PET-OMat-S (machine-learned potential) run on CaGa3Ge (Cm) (remark: without LO-TO splitting) finished: highest Γ-point phonon frequency = 216 cm⁻¹
r2SCAN run on AcCsSeTe (R3m, rhombohedral), -2.4% strain along the [0001] axis, no transverse cell relaxation finished: strain-induced change in total energy = 3.435 meV atom⁻¹, uniaxial normal stress (compression negative) = -1.095 GPa
LDA run on AlNaS2 (R3m, rhombohedral) (remark: doubtful: it includes the strain energy of another functional's geometry) finished: formation enthalpy = -1.3 eV per atom
PET-OMAD-S (machine-learned potential) run on AlIn4PAs4 (Imm2, orthorhombic), +2% [100] uniaxial strain (remark: without LO-TO splitting) finished: highest Γ-point phonon frequency = 337 cm⁻¹
r2SCAN run on ordered Si0.5Ge0.5 (Pmm2, orthorhombic) finished: lowest optical-branch frequency at the BZ center (negative for an imaginary mode) = 101.8 cm⁻¹, orientation-averaged phonon thermal conductivity at 300 K = 63.60 W m⁻¹ K⁻¹, κ_l,avg (300 K, no isotope scattering) = 74.22 W m⁻¹ K⁻¹
HSE06 run on bismuth tungsten oxide (Aea2, orthorhombic), -2.25% [010] uniaxial strain finished: theoretical electronic band gap = 3.3 eV
PBEsol run on AlIn5As3P3 (P3m1, trigonal) finished: theoretical lowest direct band-gap energy E_dir = 0.240 eV
PET-OMat-S (machine-learned potential) run on Au6MgAl (Fm-3m) (remark: without LO-TO splitting) finished: highest Γ-point phonon frequency = 209 cm⁻¹
GFN1-xTB (tight binding) run on 2H-tungsten(IV) sulfide, under biaxial strain of +1.5% in the (0001) plane (remark: doubtful: it relaxed to a cell whose proportions differ from the given one's by over 8%) finished: strain-induced change in total energy = 5.551 meV atom⁻¹, ⟨σ_∥⟩ (tension positive) = 3.389 GPa
HSE06 run on AlBSb2 (Pmn2_1, orthorhombic) finished: theoretical lowest direct band-gap energy E_dir = 0.467 eV
PBEsol run on SnCd4Te5 (Immm, orthorhombic), in the Pb4SnTe5 lattice finished: lowest optical-branch frequency at the BZ center (negative for an imaginary mode) = -48.52 cm⁻¹
HSEsol run on AlBN2 (P3m1, trigonal), under biaxial strain of -1% in the (0001) plane finished: theoretical lowest direct band-gap energy E_dir = 6.671 eV
PBEsol run on ottemannite (Sn2S3) (Pnma), +1.5% uniaxial strain along [010] finished: strain-induced change in total energy = 1.124 meV atom⁻¹, uniaxial normal stress (compression negative) = 1.047 GPa
r2SCAN run on Zr2HfN (C2, monoclinic), +1% [100] uniaxial strain finished: a-axis length = 5.665 angstrom, b lattice parameter = 9.750 angstrom, length of lattice vector c = 5.235 angstrom, ρ = 8.613 g/cm3, average nearest-neighbor distance = 2.251 angstrom, d_min(Hf–first shell) = 2.235 angstrom
HSE12s run on K2LiOCl (P4/mmm) finished: theoretical electronic band gap = 3.8 eV
SevenNet-l3i5 (machine-learned potential) run on ZnPb2S3 (C2/m, monoclinic) (remark: without LO-TO splitting) finished: highest Γ-point phonon frequency = 327 cm⁻¹